First-principles data

- La2NiAgZn (space group P21/m): HSE06 calculated bandgap 0.0 eV
- orthorhombic AuCu2La (space group Cmcm): PET-OMat-S (machine-learned potential) bulk modulus K 77 GPa
- tetragonal NiB (space group I4_1/amd): PBEsol E_form -0.3 eV per atom; vs experimental value: NiB (orthorhombic, Cmcm): formation enthalpy -46.4 kJ/mol (298 K)
- tetragonal AlZnCu2Se4 (space group I-42m), substitutional Si on the Al site (Si_Al), 1 in 4: r²SCAN a 5.520 angstrom, unit-cell parameter c 11.28 angstrom, ⟨d⟩ from the doped site to its 4 NNs 2.323 angstrom, relative variation of the volume per atom -0.450 %
- monoclinic In2Ba3As4 (space group C2/m): PBEsol atomic volume 30 Å³/atom
- InPdMg3, (001)-oriented slab, about 9 Å thick (on the ordered crystal's own axes): OFR2 E_vac − EF 4.0 eV
- orthorhombic Al3BP2As2 (space group Pmm2), neutral B vacancy (V_B), 72-atom cell, from the pure elements: MACE-MPA-0+D3(BJ) (machine-learned potential) ΔEf 0.8 eV
- monoclinic BiFePb2O6 (space group C2/m): HSE06 (remark: not the ground state) calculated bandgap 0.0 eV